With LDA, we obtain for a parallel bilayer of BN midway between Ab Bc and Ab Ca stacking (sites lettered from the bottom, anions in capitals) (remark: not checked against measurements) an energy relative to Ab Bc stacking of 4.65 meV per unit cell and a spacing of the atomic planes bounding the van der Waals gap of 3.272 Å.